## the transition state of the gas-phase silylation SiH2Cl2 + SiH4 → SiH3SiH2Cl + HCl, singlet path
ωB97X-D3(BJ) results
Si-Cl distance (breaking bond): 2.54 Å
Si-Cl Mayer bond order (breaking bond): 0.51
H-Si distance (breaking bond): 1.75 Å
H-Si Mayer bond order (breaking bond): 0.34
Si-Si distance (forming bond): 2.57 Å
Si-Si Mayer bond order (forming bond): 0.53

## beta1-InMg3, structure optimized with r2SCAN
LAK + Boltzmann transport with a constant mean free path results
remark: the same calculation in r2SCAN missed its lab check
apparent carrier density from the size of the mean Hall coefficient at 295 K: 12.3 ×10²² cm⁻³
Hall mobility at 295 K per nm of mean free path: 0.407 cm²/(V s)

## organosilicate glass (SiCOH) with one methyl group to each Si (modelled as Si22C22O33H66), reaction Si-CH3 + HF → Si-F + CH4 of one molecule with one Si-CH3 bond, at one 1.85 Å bond picked for a low transition state, with the attacked Si bonded to 2 O and 2 C, and the leaving C to 3 H and 1 Si at angles of 111°, 111° and 113° to the bond, in the product
r²SCAN+rVV10 results
remark: the glass is a bond-switching model
Bader charge of the attacked Si: 3.16 e
Bader charge of the molecule's F: -0.86 e

## Ti at the symmetric (10-13)[1-210] tilt GB in Ru (hcp), sitting substitutionally on Ru positions, solute excess counted as 4.5 solute atoms per nm²
r²SCAN + Landauer transport results
remark: this method missed its lab check on pure metals' clean boundaries; may not be converged
specific resistance added to the clean boundary's: 0.185 fΩ m²
specific resistance: 0.504 fΩ m²
mean electron reflection probability: 47.0 %
Landauer conductance per area: 0.9324 ×10¹⁵ S/m²

## TaC (Fm-3m, #225), Ti diffusion by exchange with a vacancy, substitutional on the Ta site, paired with V_Ta
r²SCAN results
remark: not checked against measurements
solute-vacancy binding energy (positive if they attract): -0.09 eV

## an isolated pair of neutral Al and K atoms, lowest electronic state found
scalar-relativistic r²SCAN results
highest occupied orbital energy (0.4 Å apart): -5.67 eV
highest occupied orbital energy (0.45 Å apart): -4.39 eV
highest occupied orbital energy (0.5 Å apart): -5.64 eV
highest occupied orbital energy (0.6 Å apart): -5.11 eV
highest occupied orbital energy (0.7 Å apart): -4.05 eV
highest occupied orbital energy (0.8 Å apart): -3.05 eV

## single Sc atom on unsupported graphene with one V_C point defect
rev-vdW-DF2 on r²SCAN+rVV10 geometries results
remark: not checked against measurements; leaving the opening costs more
barrier to pass through the sheet from where it lands: 4.32 eV

## clean W(110), Mo(CO)6 adsorbed on a full inhibitor layer of 1,3-dimethylimidazol-2-ylidene (bound by IMe → C5H7N2* + ½ H2; 3.4 per nm²), less one molecule per cell,, 1.48 nm² periodic slab, gas held at 10 Pa
transition-state theory on optB88-vdW//r²SCAN+rVV10 results
remark: not checked against measurements; the adsorbed molecule has taken so much charge that it has all but reacted; with estimated vibrations
log10 of the equilibrium fractional coverage by the intact molecule, ignoring reactions (250 °C): 0.0

## aqueous cleavage of the Si-O bond of Si(OCH3)2(CH2OC(O)(CH2CH2CH3))-OCH3 by acid hydrolysis with H3O⁺, 1 M etchant, 3 more waters treated explicitly, associative channel
ωB97M-V/SMD//B3LYP-D4 results
remark: this method missed its lab check; probably too high, as the hydronium must stay beside the bond
Gibbs energy barrier at 25 °C (largest rise from the reactants or any minimum reached first): 66.6 kJ/mol
log10 of the Eyring rate per bond in s⁻¹ (25 °C, 1 mol/L of etchant): 1.1
log10 of the second-order Eyring rate constant per bond in L mol⁻¹ s⁻¹ (25 °C, dilute limit): 1.1

## a-InGaZnO4 (cooling rate 3 K/ps), O atom (neighbours Ga at 1.86 Å (which has 3 O), Zn at 1.93 Å (4 O), In at 2.15 Å (5 O); 2.1 Å from the defect) at an O vacancy (charge 0; the missing O was bonded to 3 Ga; nearest metals Ga at 1.7 Å, Ga at 1.9 Å, Ga at 2.4 Å, Ga at 2.8 Å and Zn at 3.3 Å), 1 eV broadening applied, energy calibrant: measured ZnO peak
r²SCAN with a full core hole results
remark: not checked against measurements; a learned potential made the glass
peak cross-section of the O K-edge absorption (1st of 3 peaks): 0.72 Mb
peak cross-section of the O K-edge absorption (2nd of 3 peaks): 0.83 Mb
peak cross-section of the O K-edge absorption (3rd of 3 peaks): 0.37 Mb

## polar dissociation of an isolated CuCl(PF3) molecule to CuCl⁻ and PF3⁺ by electron impact
r²SCAN-D4//ωB97X-D3(BJ) results
remark: not checked against measurements
thermochemical threshold energy at 0 K: 11.44 eV

## elementary step *MoO2Cl2 + *Si(CH3)3 → *MoO2Cl + *SiCl(CH3)3 on the Mo(110) surface
rev-vdW-DF2 results
Mo-Cl distance in the transition state (breaking bond): 2.64 Å
Cl-Si distance in the transition state (forming bond): 2.57 Å
magnitude of the transition state's imaginary frequency (rigid slab): 170 cm-1
net Bader charge on the adsorbate in the transition state: -2.03 e
zero-point correction to the forward barrier: 0.02 eV